{"formula": "PtAgNiAl", "sg": "Pmmm", "xc": "EAM (force field)", "remark": "doubtful: it relaxed to a cell whose proportions differ from the given one's by over 8%", "lowest zone-center optical phonon frequency (negative if imaginary) [1/cm]": 106.5}
{"formula": "MnNiC2O6", "sg": "R-3", "xc": "DFT-PBEsol", "lowest zone-center optical phonon frequency (negative if imaginary) [1/cm]": 176.0}
{"formula": "TiSi5N8", "sg": "R-3m", "xc": "MACE-MPA-0 (machine-learned potential)", "lowest zone-center optical phonon frequency (negative if imaginary) [1/cm]": 122.5}
{"formula": "ScGaAl2N4", "sg": "Pm", "case": "+4.5% biaxial strain in the (010) plane, other dimensions held", "xc": "DFT (r2SCAN)", "lowest zone-center optical phonon frequency (negative if imaginary) [1/cm]": 153.8, "average electronic part of the relative permittivity": 5.300, "long-wavelength index of refraction (isotropic average)": 2.302}
{"formula": "Al2CS", "sg": "R3m", "case": "uniaxial [11-20] strain of +1%", "xc": "DFT (LDA)", "lowest zone-center optical phonon frequency (negative if imaginary) [1/cm]": 143.0}
{"formula": "Pd2NiCd", "sg": "Pmm2", "xc": "SevenNet-0 (machine-learned potential)", "lowest zone-center optical phonon frequency (negative if imaginary) [1/cm]": 69.67}
{"formula": "YLaO3", "sg": "P3m1", "case": "uniaxial [0001] strain of +1.5%", "xc": "DFT-PBEsol", "lowest zone-center optical phonon frequency (negative if imaginary) [1/cm]": 116.8}
{"formula": "Ta3W4", "sg": "I4mm", "xc": "MACE-MPA-0 (machine-learned potential)", "lowest zone-center optical phonon frequency (negative if imaginary) [1/cm]": 22.44}
{"formula": "BN", "sg": "P-6m2", "xc": "r2SCAN+rVV10", "lowest zone-center optical phonon frequency (negative if imaginary) [1/cm]": 47.18}
{"formula": "CaCuP", "sg": "P63/mmc", "xc": "DFT (r2SCAN)", "lowest zone-center optical phonon frequency (negative if imaginary) [1/cm]": 102.0}
{"formula": "BiCdBaF", "sg": "P4/nmm", "case": "uniaxial [001] strain of +1%", "xc": "DFT-PBE", "lowest zone-center optical phonon frequency (negative if imaginary) [1/cm]": 26.07}
{"formula": "Cr2Tl", "sg": "I4/mmm", "case": "+1% uniaxial strain along [001]", "xc": "DFT (LDA)", "lowest zone-center optical phonon frequency (negative if imaginary) [1/cm]": 119.4}